conversion of adsorbed HCOOH and adsorbed bromine into adsorbed HCOO and adsorbed HBr on Mo(110) by harmonic transition-state theory on r²SCAN+rVV10//rev-vdW-DF2 (remark: the same calculation in rev-vdW-DF2 missed its lab check on barriers) → log10 of the site-normalized forward rate constant in s⁻¹ at unit coverages, 200 °C -2.4, log10 of the site-normalized forward rate constant in s⁻¹ at unit coverages, 300 °C 0.3, log10 of the site-normalized forward rate constant in s⁻¹ at unit coverages, 400 °C 2.2, log10(k_rev/s⁻¹) at 300 °C, per site at unit coverages 12.1
bond scission of adsorbed NH₂ that gives NH* and H* on ruthenium (101̄5) by harmonic transition-state theory on r²SCAN+rVV10//rev-vdW-DF2 (remark: the same calculation in rev-vdW-DF2 missed its lab check on barriers) → 200 °C forward rate constant, log10(k/s⁻¹) 2.6, 300 °C forward rate constant, log10(k/s⁻¹) 4.5, 400 °C forward rate constant, log10(k/s⁻¹) 5.8, log10(k_rev/s⁻¹) at 300 °C, per site at unit coverages 2.7